DFT results

| Compound | Symmetry | Method | Formation energy [eV/atom] |
|---|---|---|---|
| Pt3Ge2 | P-3m1 | DFT-r2SCAN | -0.3 |
| Ti₅Cu | P4/mmm, No. 123 | DFT-r2SCAN | 0.0 |
| Ta₂Al₃Sn | Fmmm, No. 69 | optB88-vdW | 0.0 |
| ScIn₂YN₄ | R3m, No. 160 | DFT (LDA) | -1.3 |
| Mo2H | C2/m | PET-OMAD-S (machine-learned potential) | 0.0 |
| Ba₃La | Fm-3m, No. 225 | MS2 | 0.2 |
| YZrIn2 | Fm-3m | DFT-r2SCAN | -0.4 |
| ZnTaN₂ | P4/mmm, No. 123 | PET-OMat-S (machine-learned potential) | -0.5 |
| In₃Al₄P₄As₃ | R3m, No. 160 | PET-OMat-S (machine-learned potential) | -0.4 |
| LaHS₂ | P2₁/m, No. 11 | BLYP | -1.6 |
| Ba₂CN₂I₂ | C2/m, No. 12 | DFT-PBEsol | -1.4 |
| CoB (cobalt monoboride) | Cmcm, No. 63 | DFT (LDA) | -0.5 |
| Mg2CdHgSe4 | I-42m | PET-OMat-S (machine-learned potential) | -0.8 |
| FeNi₂HgN | P4/mmm, No. 123 | OFR2 | -0.1 |
| NbPtSi | P6₃mc, No. 186 | DFT-HSE06 | -0.7 |
| Ba₃Mg₂Cu₂As₄ | P-3m1, No. 164 | DFT-PBEsol | -0.8 |